DFT results

hydroxylated α-Al2O3(0001) (15.3 bridging OH/nm²), surface O atom (bonded to 2 Al, and to Al of the adsorbate; 0.1 Å below the adsorbate-free surface's top heavy atom; one of 2 alike) beside the adsorbed product of the step O-H* + O-AlMe2* → (O)2AlMe* + CH4 (earlier: AlMe3 monomer binds at O-H and loses Me as CH4), 0.73 nm⁻² coverage by r2SCAN ΔSCF on r2SCAN+rVV10 geometries (remark: its lab check passed, but had no case like this; the product may have lower forms) -> EB(O 1s) (adsorbate-free surface E_vac = 0, calibrated to one experimental line) 534.07 eV, O 1s chemical shift referenced to the substrate's own O 1s line -0.17 eV, O 1s XPS shift due to initial-state effects, measured from the substrate's own peak -0.62 eV, O 1s core-level shift from the substrate line (final-state part only) 0.45 eV